Calculated properties

When MgZn2Cd4O7 (space group Imm2) is calculated with TM (remark: doubtful: it includes the strain energy of another functional's geometry), the excess enthalpy over a mechanical mixture of Imm2 MgZn$_6$O$_7$ and Imm2 MgCd$_6$O$_7$ is 6.091 meV/atom.